With r2SCAN, we obtain for monoclinic Ba$_2$Rh$_3$O$_8$ (C2/m, No. 12) an E$_{hull}$ of 40 meV/atom, a cohesive energy of 4.93 eV per atom and a theoretical density of 6.16 g cm⁻³.